At the r2SCAN level, a sheet of HfPtS2Se2 (+3.2% biaxial strain in its plane) (remark: doubtful) shows an ionization energy of 6.29 eV.

At the HSE06@PBE level, a two-dimensional structure of Mg2H2O3 (biaxially strained in plane by +1.5%) shows an ionization energy of 5.16 eV.

According to HSE06, a sheet of HgGeI4 has an ionization energy of 6.29 eV.

According to PBEsol, a two-dimensional structure of ZrAsBr (biaxially strained in plane by +1%) (remark: doubtful) has an ionization energy of 6.16 eV.

At the r2SCAN level, a two-dimensional structure of HfSTe (biaxially strained in plane by +2.25%) (remark: doubtful) shows an ionization energy of 5.97 eV.

At the PBE level, a two-dimensional structure of Sb2S3 shows an ionization energy of 5.35 eV.

According to PBE, a two-dimensional structure of Sn2SiGeSe8 (biaxially strained in plane by +1.2%) has an ionization energy of 5.86 eV.

At the WC level, a sheet of PbBi2Se4 (+1% uniaxial strain in its plane, at right angles to a shortest lattice vector) shows an ionization energy of 6.04 eV.